We ran RPBE//rev-vdW-DF2 on the reaction of Mo(PF₃)₆(g) with 2 SiHCl₃(g) and 2 H₂(g) to give MoSi₂(s), 6 PF₃(g) and 6 HCl(g) (remark: this method missed its lab check, putting depositions too far uphill) and found that its electronic energy of reaction is 4.73 eV, its thermodynamic driving force as ΔG of reaction at 200 °C, each gas at 1 bar is -0.95 eV, its thermodynamic driving force as ΔG of reaction at 300 °C, each gas at 1 bar is -2.04 eV and its thermodynamic driving force as ΔG of reaction at 400 °C, each gas at 1 bar is -3.11 eV.
When CH₂CHI_ads on copper (111) is calculated with rev-vdW-DF2, the adsorption-induced change in zero-point energy is 0.01 eV, the Bader charge on the adsorbate (net) is 0.10 e, the ΔΦ (after minus before adsorption) at one adsorbate per 0.9 nm² is -0.78 eV and the largest harmonic frequency of the adsorbed species is 3128 cm⁻¹.
When MoCl5 adsorbed on a full inhibitor layer of ethanol (bound by EtOH + OH* → C2H5O* + H2O; 5.4 per nm²), less one molecule per cell, on amorphous Al₂O₃ with 7.2×10¹⁴ OH/cm² (in-plane cell area 1.11 nm²) is calculated with r2SCAN+rVV10 (remark: not checked against measurements; one patch of a glass that a learned potential made; the slab has a lower form), the molecular adsorption energy (negative if bound) is -0.94 eV.
When a single Cu_Si defect 3.1 Å beneath the Si-terminated PtSi(011) surface (c > a > b cell setting) is calculated with RPBE on rescaled rev-vdW-DF2 geometries (remark: the same calculation in rev-vdW-DF2 missed its lab check on pure metals), the substitutional formation energy E_form (Cu supplied by solid copper, Si removed to solid silicon) is 0.65 eV and the seg. energy (ref. like site at depth 5.1 Å, negative favors this site) is 0.13 eV.
We ran r2SCAN meta-GGA on a single vacancy paired with an interstitial fluorine atom in diamond-cubic Ge (spin state with total moment 2 μB for defect charge -1 and 1 μB for defect charge -2) (remark: the spin is unsure; a lower electronic state was found; such energies were too low in their lab check) and found that its Franck-Condon photoionization energy for electron release from charge -2 is 0.18 eV and its photon energy of vertical emission on hole capture at charge -2, if radiative is 0.27 eV.
We ran HSE06 on r2SCAN+rVV10 geometries on Pca2₁ Hf₀.₅Zr₀.₅O₂ with 6.25% Ge on the cation sites ((001) epitaxial film, -2% biaxial strain, alloy modeled by one Hf₁₅Zr₁₅Ge₂O₆₄ SQS, polarization reversal of 32 formula units along the lowest path found without constraints) and found that its computed band gap Eg (at the transition state) is 5.63 eV.
When t-phase Hf₀.₅Zr₀.₅O₂ (space group P42/nmc) with 12.5 cation% Si (zero pressure, one Hf₁₄Zr₁₄Si₄O₆₄ SQS) is calculated with r2SCAN meta-GGA (remark: not checked against measurements; the tetragonal cell is distorted, and is tetragonal only on average), the computed band gap Eg (counting any defect levels) is 4.48 eV.
When an isolated system of two neutral sulfur atoms (state: lowest found, energy reference: free atoms) is calculated with scalar-relativistic ωB97M-V (remark: not checked against measurements), the potential energy of interaction with the atoms 0.45 Å apart is 872.8 eV, the potential energy of interaction with the atoms 0.5 Å apart is 646.7 eV, the potential energy of interaction with the atoms 0.6 Å apart is 380.8 eV, the potential energy of interaction with the atoms 0.7 Å apart is 242.0 eV, the potential energy of interaction with the atoms 0.8 Å apart is 162.0 eV and the potential energy of interaction with the atoms 0.9 Å apart is 108.2 eV.
We ran r2SCAN+rVV10 on Ga-doped polar orthorhombic Hf₀.₅Zr₀.₅O₂ (Pca2₁) with Ga on 6.25% of cation sites and charge-compensating vacancies on 1.56% of O sites ((001) layer under equibiaxial strain of -1%, one Hf₁₅Zr₁₅Ga₂O₆₃ special quasi-random cell, domain-wall-free polarization reversal through the tetragonal phase) and found that its transition-state volume per cation is 32.95 Å³ and its computed band gap Eg (at the transition state) is 4.08 eV.
We ran transition-state theory on HSE06-D3(BJ)//r2SCAN+rVV10 on MoCl5 adsorbed on β-Si3N4(0001) with 6.0 OH and 6.0 NH per nm² (1.50 nm² cell) (remark: not checked against measurements; includes a surface proton's move; the slab has a lower form) and found that its Arrhenius activation energy Ea,des for desorption of the intact molecule, T = 250 °C is 1.66 eV, its decadic logarithm of the molecular desorption rate constant in s⁻¹ at 150 °C is -1.9, its decadic logarithm of the molecular desorption rate constant in s⁻¹ at 250 °C is 1.9, its decadic logarithm of the molecular desorption rate constant in s⁻¹ at 350 °C is 4.5 and its decadic logarithm of the molecular desorption rate constant in s⁻¹ at 450 °C is 6.3.
When the bimolecular gas-phase addition step SiH₄ + WOF₄ → W(SiH₃)(OH)F₄ is calculated with PW6B95-D3(BJ)//ωB97X-D3(BJ) (remark: not checked against measurements), the enthalpy change from reactants to products at 298 K is 107.2 kJ mol⁻¹.
When an isolated pair of neutral Ti and Nb atoms (lowest electronic state found, relative to the separate atoms) is calculated with scalar-relativistic PBE0 (remark: not checked against measurements), the potential energy of interaction with the atoms 0.25 Å apart is 9406.6 eV, the potential energy of interaction with the atoms 0.3 Å apart is 6244.5 eV, the potential energy of interaction with the atoms 0.35 Å apart is 4230.7 eV, the potential energy of interaction with the atoms 0.4 Å apart is 2921.6 eV, the potential energy of interaction with the atoms 0.45 Å apart is 2094.3 eV and the potential energy of interaction with the atoms 0.5 Å apart is 1541.1 eV.
We ran LAK on r2SCAN geometries on an In atom (neighbours O at 2.07, 2.11, 2.15, 2.16 and 2.21 Å; nearest metal Ga at 2.98 Å; 7.3 Å from the defect) at an O vacancy holding two H (charge +1; as one H on metal and a hydroxyl; the missing O was bonded to 1 In, 1 Ga and 1 Zn; nearest metals Ga at 1.7 Å, Zn at 2.0 Å, Zn at 2.9 Å, In at 3.0 Å and In at 3.6 Å) in amorphous InGaZnO4 of low density (5.24 g/cm³) (remark: a learned potential made the glass) and found that its s-projected atomic spin population (PAW sphere) is 0.003 electrons, its atomic p spin population (PAW sphere) is 0.000 electrons and its d spin density integrated over the atom's PAW sphere is 0.000 electrons.
We ran optB86b-vdW on r2SCAN geometries on ruthenium diffusing by the vacancy mechanism in hexagonal Re (#194) (on the Re sublattice, in a pair with one Re vacancy) (remark: not checked against measurements) and found that its migration energy for three-dimensional diffusion is 1.91 eV, its maximum saddle-point energy of the dopant-moving jumps, with the lowest dopant–vacancy pair as zero is 1.91 eV and its impurity–vacancy binding energy (positive if attractive) is 0.03 eV.
We ran ωB97M-V//ωB97X-D3(BJ) on the exit-channel complex of the gas-phase RhCl₃ + SiH₃ → RhCl₂ + SiH₃Cl abstraction (multiplicity = 2) (remark: not checked against measurements; a ground state's spin is unsure) and found that its ΔH(298 K) relative to separated reactants is -327.3 kJ mol⁻¹.
When a Ga atom (bonded to 5 O; 2.05 Å from the defect) at an O vacancy (charge 0; the missing O was bonded to 3 Ga; nearest metals Ga at 1.5 Å, Ga at 1.7 Å, Ga at 2.0 Å, Ga at 2.8 Å and Ga at 3.1 Å) in amorphous Ga2O3 is calculated with HSE06 on r2SCAN geometries (remark: such values missed their lab check; a learned potential made the glass), the ⁷¹Ga quadrupole coupling constant (C_Q) is 6.8 MHz.
We ran r2SCAN meta-GGA on interstitial H near the interface of Si4O5N2 on Si(001) (5.5 Å into the Si from interface 1, bonded to 2 Si at charge +1, bonded to 1 Si at charge -1) (remark: one site in one model; its depth differs with its charge; the same calculation in HSE06 missed its lab check) and found that its defect level (+1/-1) above EV of silicon is 0.60 eV.
We ran DFT-LDA on brookite TiO2 with 4 Al for Ti and 2 O vacancies in 8 formula units (lowest in energy of the arrangements tried, cell shape and volume relaxed) (remark: the same calculation in r2SCAN+rVV10 missed its lab check; the rutile cell is probably only metastable; the brookite cell is partly reconstructed; these methods wrongly put other TiO2 phases below rutile; the brookite cell's phonons weren't tested) and found that its relative energy (rutile = 0) is -159.4 meV per formula unit.
When a trivalent silicon center (three Si-Si back bonds) plus added chlorine near the (001) Si/Al₂O₃ boundary (at a depth of 0.9 Å in Si, measured from interface 1 between its upper (001) face and Al₂O₃) is calculated with r2SCAN meta-GGA (remark: one site in one model; one charge is only metastable; a lower structure may be missing; the passivant also bonds to other atoms; the passivant doesn't stay bonded at the defect; the defect moves or rebonds away from this site; the same calculation in HSE06 missed its lab check), the defect level (0/-2) above EV of silicon is 1.02 eV.
We ran ωB97M-V//ωB97X-D3(BJ) on the gas-phase dissociative ionization e⁻ + Si(nPr)(OMe)3 → Si(nPr)(OMe)2⁺ + OCH3 + 2 e⁻ (remark: not checked against measurements) and found that its 0 K thermochemical threshold energy is 10.89 eV.
When an unsupported ultrathin film of rutile-phase TiO₂ (P42/mnm) consisting of 6 cation planes parallel to (101) ((2×1) cell, 5 H₂O(ads)/50 Å² on each side) is calculated with r2SCAN+rVV10 (remark: not checked against measurements; some molecules are loosely bound and turn easily; sensitive to the arrangement of H; the k-mesh can miss a band edge), the ionisation energy I measured to the upper of the slab's two vacuum levels is 6.22 eV, the ionization energy (IE) on the side with the lower vacuum energy is 5.95 eV, the electron affinity (EA) at the higher-vacuum-level face is 3.83 eV, the electron affinity (EA) on the lower-vacuum-level side is 3.56 eV and the computed band gap Eg (counting any surface states) is 2.39 eV.
When the gas-phase ion-pair dissociation e⁻ + CoHF₂ → CoHF⁺ + F⁻ + e⁻ is calculated with B2GP-PLYP-D3(BJ)//ωB97X-D3(BJ) (remark: not checked against measurements; spin-contaminated), the 0 K thermochemical threshold energy is 10.70 eV.
When polar orthorhombic (space group No. 29, Pca2_1) HfO₂ containing Mo on 6.25% of cation sites and compensating cation-site vacancies on 3.12% of cation sites (stress-free, one Hf₂₉Mo₂O₆₄ SQS, monodomain, 1 = long axis, 3 = polarization direction with fluorite as the nonpolar reference) is calculated with HSE06 hybrid DFT (remark: not checked against measurements), the elastic stiffness constant C44 is 79 GPa, the elastic stiffness constant C55 is 73 GPa and the elastic stiffness constant C66 is 112 GPa.
We ran PBE0-D3(BJ)//ωB97X-D3(BJ) on the gas-phase dissociative electron attachment e⁻ + GeCl3(NEt2) → GeCl3⁻ + NEt2 (remark: not checked against measurements) and found that its 0 K thermochemical threshold energy is -0.86 eV.
We ran r2SCAN meta-GGA on polar orthorhombic (Pca21) HfO2 with Zn on 9.38% of the cation sites and compensating vacancies on 4.69% of the O sites (stress-free, one quasi-random Hf29Zn3O61 cell) and found that its mean static dielectric constant at fixed strain is 22.3, its static relative permittivity εr along the long axis a at constant strain is 19.5, its ε22(0), electronic plus ionic, at fixed strain is 23.6 and its εc at fixed strain (static, polar axis) is 23.9.
We ran HSE06 on r2SCAN+rVV10 geometries on lanthanum-doped tetragonal Hf₀.₅Zr₀.₅O₂ (space group P42/nmc) with La on 6.25% of its cation sites and compensating vacancies on 1.56% of its O sites (epitaxially strained to the (111) plane of the polar phase at -1% biaxial strain, in its own lowest-energy orientation, single Hf₁₅Zr₁₅La₂O₆₃ SQS) (remark: not checked against measurements; the tetragonal cell is distorted, and is tetragonal only on average) and found that its computed band gap Eg (counting any defect levels) is 5.66 eV.
When the elementary step SiH₃OH* + * → SiH₃* + OH* on Mo(111) is calculated with rev-vdW-DF2 (remark: this method missed its lab check; it probably has a faster way to split; only an estimate, as no saddle converged), the activation barrier relative to the adsorbed reactant is 0.13 eV and the apparent activation barrier, referenced to the gas-phase reactant is -1.69 eV.
We ran r2SCAN+rVV10//rev-vdW-DF2 on the reaction Ni(acac)* + O* → Ni* + CH3C(O)2CHC(CH3)O* on Ni(111) (acac: acetylacetonate) (remark: this method puts whole depositions too far uphill) and found that its reaction energy with each species adsorbed separately is 1.10 eV.
When orthorhombic NiSi (#62) (MnP-type cell with c > a > b, [001] shear loading on (010), otherwise stress-free) is calculated with RPBE (remark: not checked against measurements; not well converged with the k-mesh, so an early peak may not be real), the critical engineering shear strain at the stress peak is 12.1 %.
When hexagonal Ru (#194) (pure shear stress on the (10-10) plane in the [0001] direction) is calculated with DFT (PBEsol) (remark: the same calculation in r2SCAN missed its lab check), the τ_ideal (true shear stress, first peak) is 19.8 GPa.
We ran r2SCAN meta-GGA on the 16 O atoms (those within 4 Å of the defect) at an O vacancy holding one H (charge -1; as H on metal; the missing O was bonded to 2 Ga and 1 Zn; nearest metals Zn at 1.2 Å, Ga at 1.8 Å, Ga at 2.2 Å, Zn at 3.1 Å and Zn at 3.6 Å) in amorphous mixed oxide of indium, gallium and zinc in the atomic proportions 1:3:2 (remark: not checked against measurements; a learned potential made the glass; metals trap two of the electrons, and in HSE06 such forms are almost never as stable as charge +1; includes a lasting rearrangement of the glass; without the cell's charged background, about 0.2 eV higher per unit of positive charge) and found that its mean initial-state chemical shift in O 1s binding energy with respect to the same sites in the defect-free host is 0.03 eV.
We ran r2SCAN-D4//ωB97X-D3(BJ) on the electron-induced heterolytic dissociation RuI₂(CO)₄ → RuI₂(CO)₃⁻ + CO⁺ in the gas phase (remark: not checked against measurements) and found that its 0 K thermochemical threshold energy is 12.16 eV.